Simulation summary

LAK predicts that rhombohedral SnTiN₂ (R3̄m, no. 166) has an electronic DOS in a window of about ±0.2 eV centered on the Fermi energy of 0.152 states/eV per atom and a mean magnitude of the group velocity on the Fermi surface of 2.920 10⁵ m/s.